Simulation summary

Compound	Symmetry	Case	Method	Remark	Valence band maximum below the vacuum level [eV]
DyCl3	Cmcm	(021) surface, ending in Cl over Dy, from the bulk band edges	HSE06	4f levels left out	8.6